Computed values

1. SiGe cluster model Si(GeH3)3-H undergoing Si-H oxidation by aqueous HO2⁻, 3 extra explicit H2O, [etchant] = 1 M, multistep oxidation pathway: ωB97M-V/SMD//B3LYP-D4 (remark: this method missed its lab check; probably too high, as this functional overestimates saddles with a long O-O bond) gas-phase electronic energy term in the Gibbs free energy barrier ΔG‡ at 25 °C -49.2 kJ/mol, continuum solvation contribution to ΔG‡ at 25 °C 91.8 kJ/mol, ZPE contribution to ΔG‡ at 25 °C -1.2 kJ/mol, thermal correction to ΔH‡ at 25 °C (ZPE not included) 2.4 kJ/mol, ΔG‡ − ΔH‡ at 25 °C (entropic term, −TΔS‡) 50.4 kJ/mol
2. monoclinic ZrO2 (space group P21/c), interstitial O, charge -1, spin 1/2, about C1 symmetry, nucleus: O with 3 Zr at 2.06 to 2.12 Å, 4.46 Å from the atom with the most spin: PBEsol on HSE06 geometries (remark: this charge is never the stable one) isotropic hyperfine parameter a for ¹⁷O -4.97 MHz, anisotropic ¹⁷O hyperfine coupling constant b (A∥ = a + 2b) -4.32 MHz, ¹⁷O quadrupolar coupling constant CQ -0.57 MHz, ∫(ρ↑ − ρ↓) dV over the atom's Voronoi cell 0.027 electrons
3. In2O3 (Ia-3) doped on In sites at an atomic ratio Ti/(Ti + In) = 6.25% (1.9×10²¹ cm⁻³), dopants: neutral and periodic, site neighbors: 6 O, lattice: undoped r2SCAN, site symmetry: 2, SOC: off: TASK on r²SCAN geometries (remark: not checked against measurements; another form is close in energy, and other methods may prefer it; one dopant per cell can't show mixed charge states; dopant states pin the Fermi level, so the carrier count is an estimate) n/ND 0.80
4. gaseous Ir(SiH3)2(acac)(CO)2, acac: acetylacetonate: ωB97X-D3(BJ) magnitude of the dipole moment 3.92 D
5. (10-10) surface of AlN with one NH2 group bonded to each outermost aluminum and one hydrogen atom to each outermost nitrogen, gain peak (mostly the umbrella of CH3 bonded to Si) in the infrared difference spectrum (after less before, reacting groups only, field normal to the surface, 20 cm-1 line width) of the step N-H* + SiMe3(NMe2) → N-SiMe3* + HNMe2, simulation cell of 0.9 nm²: r²SCAN+rVV10 (remark: not checked against measurements; the product may have lower forms) gain in integrated IR intensity per cell, taken as that of one line of matching height 15 km/mol
6. the gas-phase reaction Ti(OMe)3(OiPr) → Ti(OMe)3 + OiPr: ωB97M(2)//PBE0-D3(BJ) (remark: not checked against measurements) ΔH_diss(298 K) of the bond 402.3 kJ/mol
7. Ta(NH2)(HF)F4* → Ta(NH2)F4* + HF* on the N-terminated ε-TaN(10-11) surface: optB88-vdW//rev-vdW-DF2 (remark: the same calculation in rev-vdW-DF2 missed its lab check; the barrier may be far too high, as the path may not begin at the reactant's lowest pose; no saddle, as the path falls straight to the products; a reactant or product has no intact minimum) proposed-path barrier height above the adsorbed initial state 0.98 eV
8. SnF4 in its bulk form (space group I4/mmm), etch reaction SnF4(s) + 3 Hacac(g) → SnF(acac)3(g) + 3 HF(g): ωB97M-V//r²SCAN+rVV10 (remark: only r2SCAN+rVV10 has a lab check's verdict) energy change of the overall reaction per etched atom 1.51 eV
9. formation of SiH3SiH2SiH2* and HF* from Si3H8* and F* on the Si-terminated (011) facet of PtSi (unit cell with b < a < c): harmonic transition-state theory on RPBE//rev-vdW-DF2 (remark: only an estimate, as no saddle converged) lg(kf/s⁻¹) at 200 °C, site-normalised, unit coverages -7.1, lg(kf/s⁻¹) at 300 °C, site-normalised, unit coverages -3.7, lg(kf/s⁻¹) at 400 °C, site-normalised, unit coverages -1.3, log10(k_rev/s⁻¹) at 300 °C, per site at unit coverages 2.9
10. antipolar orthorhombic (Pbca) HfO2 with Zr on 25% of the cation sites, with the dopants filling adjacent cation planes in turn, normal to the polar phase's a axis, stress-free, Hf24Zr8O64 cell: HSE06 on r²SCAN+rVV10 geometries calculated VBM–CBM gap (counting any defect levels) 5.79 eV
11. amorphous InGaZnO4 of low density (5.53 g/cm³), In atom (neighbours O at 2.04, 2.07, 2.13 and 2.14 Å; nearest metal Ga at 3.05 Å; 2.18 Å from the defect) at an O vacancy (charge +2; the missing O was bonded to 1 In, 1 Ga and 1 Zn; nearest metals Ga at 1.8 Å, Zn at 1.8 Å, In at 2.2 Å, Zn at 2.8 Å and Zn at 3.3 Å): HSE06 on r²SCAN geometries (remark: such values missed their lab check, which had only other elements; a learned potential made the glass) ¹¹⁵In quadrupolar coupling constant C_Q 351 MHz, EFG asymmetry parameter η 0.58
12. wurtzite ZnO alloyed with Ca at 25% of the cation sites, (0001) epitaxial film, 0% biaxial strain, alloy modeled by one Zn36Ca12O48 SQS: r²SCAN (remark: not checked against measurements) a lattice parameter 3.378 Å, c-axis lattice parameter 5.230 Å
13. amorphous Al2O3 with 7.2 OH per nm², Mo(CO)6 adsorbed on a full inhibitor layer of hexanethiol (bound by HexSH + OH* → C6H13S* + H2O; 4.5 per nm²), less one molecule per cell,, 1.11 nm² cell: r²SCAN+rVV10 (remark: not checked against measurements; one patch of a glass that a learned potential made; the slab has a lower form) molecular E_ads, negative for exothermic adsorption -0.55 eV
14. hexagonal NbSnS2 (space group P6_3/mmc, no. 194), structure optimized with r2SCAN: HSE06 ⟨vF⟩ 10.3 ×10⁵ m/s
15. wurtzite GaN co-doped with Ca (4.17% of cation sites) and Si (4.17% of cation sites), zero stress, one Ga44Ca2Si2N48 SQS supercell, coherent switching path through the planar layered-hexagonal structure: r²SCAN+rVV10 volume per cation site at the transition state 22.29 Å3, c/a ratio in the transition-state geometry 1.402, calculated VBM–CBM gap (at the transition state) 1.84 eV
16. isolated Co⁰–Co⁰ atom pair, pair energy minus the sum of the isolated-atom energies, lowest state found: scalar-relativistic ωB97M-V (remark: not checked against measurements) two-body interaction energy at 2 Å separation -0.270 eV
17. the gas-phase abstraction AlH(CH3)2 + CH3 → Al(CH3)2 + CH4: ωB97M-V//ωB97X-D3(BJ) ΔH of reaction at 298 K -75.3 kJ/mol, Gibbs free energy of the products relative to the reactants at 100 °C and 1 bar -69.6 kJ/mol, Gibbs free energy of the products relative to the reactants at 200 °C and 1 bar -67.8 kJ/mol, Gibbs free energy of the products relative to the reactants at 300 °C and 1 bar -65.7 kJ/mol, Gibbs free energy of the products relative to the reactants at 400 °C and 1 bar -63.4 kJ/mol
18. Ga2O3 in the amorphous phase, O atom (bonded to 3 Ga; 2.42 Å from the defect) at an O vacancy holding one H (charge -1; as H on metal; the missing O was bonded to 3 Ga; nearest metals Ga at 1.7 Å, Ga at 1.8 Å, Ga at 2.5 Å, Ga at 3.0 Å and Ga at 3.7 Å): HSE06 on r²SCAN geometries (remark: such values missed their lab check; a learned potential made the glass; metals trap two of the electrons, and in HSE06 such forms are almost never as stable as charge +1) ¹⁷O C_Q 6.32 MHz
19. NiCp adsorbed on Si-terminated NiSi2(111): rev-vdW-DF2 net Bader charge of the adsorbate -0.64 e, work function change upon adsorption at one adsorbate per 1.15 nm² -0.42 eV, highest unscaled harmonic adsorbate frequency ω_max 3133 cm^-1
20. AbC AcB-stacked antiparallel bilayer SnS2, registry given bottom first, anions in caps, symmetric dual-gate FET doping, electronic T = 300 K, frozen ions: rev-vdW-DF2 with spin-orbit coupling (remark: not checked against measurements) layer-resolved hole fraction (layer 1 from the bottom, nh = 3×10¹³ cm⁻²) 0.52, layer-resolved hole fraction (layer 2 from the bottom, nh = 3×10¹³ cm⁻²) 0.48, layer-resolved hole fraction (layer 1 from the bottom, nh = 1×10¹³ cm⁻²) 0.55, layer-resolved hole fraction (layer 2 from the bottom, nh = 1×10¹³ cm⁻²) 0.45, layer-resolved hole fraction (layer 1 from the bottom, nh = 0.3×10¹³ cm⁻²) 0.57, layer-resolved hole fraction (layer 2 from the bottom, nh = 0.3×10¹³ cm⁻²) 0.43
21. electron-induced loss of a singly charged sulfur cation from gas-phase S3 leaving neutral S2 and 2 free electrons, parent molecule: trisulfur: B2GP-PLYP-D3(BJ)//ωB97X-D3(BJ) (remark: not checked against measurements) Eth (thermochemical, 0 K) 12.76 eV
22. the reaction Cu(hfac)(vtms)* → Cu(hfac)* + vtms* on Al-terminated θ-CuAl2(001), hfac: hexafluoroacetylacetonate, vtms: vinyltrimethylsilane, SiC5H12: RPBE//rev-vdW-DF2 (remark: it probably has a faster way to split; only an estimate, as no saddle converged) barrier height from the adsorbed reactant to the transition state 0.96 eV, ETS relative to the gas-phase reactant -0.28 eV
23. amorphous In-Zn oxide (In:Zn = 1:2), Zn atom (bonded to 4 O and 1 H; to 5 O without the defect; 2.06 Å from the defect) at an O vacancy holding one H (charge +1; as H on metal; the missing O was bonded to 2 In and 2 Zn; nearest metals Zn at 2.0 Å, Zn at 2.1 Å, In at 2.1 Å, In at 2.4 Å and Zn at 3.4 Å): LAK on r²SCAN geometries (remark: such values missed their lab check; a learned potential made the glass) ⁶⁷Zn quadrupole coupling constant (C_Q) 24.9 MHz
24. single-layer MoS2 with 0.7 adsorbed O atoms per nm², reaction 1/2 O2(g) → O(surface), cell area 1.40 nm²: rev-vdW-DF2//r²SCAN+rVV10 (remark: not checked against measurements) mean reaction energy between zero coverage and this coverage -0.55 eV